Computed values

wurtzite GaN, vacancy–calcium complex (Va_N–Ca_Ga), charge +1, spin 1/2, about Cs symmetry, nucleus: Ga with 3 N at 1.88 to 1.89 Å, 3.61 Å from the atom with the most spin | DFT-HSE06 (remark: rough, as it's sensitive to the k-mesh; the isotropic part lacks core polarization) | ⁶⁹Ga A-tensor eigenvalue of least magnitude 28.2 MHz | ⁶⁹Ga principal hyperfine coupling constant (second largest in magnitude) -35.6 MHz | ⁶⁹Ga A-tensor eigenvalue of largest magnitude -35.8 MHz
monoclinic Ga₂O₃, oxygen–germanium complex (Oᵢ–Ge_Ga), charge 0, spin 1/2, on the Ga site with 4 O at a mean 1.84 Å, about C1 symmetry, nucleus: Ga with 4 O at 1.83 to 1.86 Å, 2.64 Å from the atom with the most spin | DFT-HSE06 (remark: this charge is never the stable one; the isotropic part lacks core polarization) | ⁶⁹Ga A-tensor eigenvalue of least magnitude -35.4 MHz | ⁶⁹Ga principal hyperfine coupling constant (second largest in magnitude) -36.7 MHz | ⁶⁹Ga A-tensor eigenvalue of largest magnitude -38.1 MHz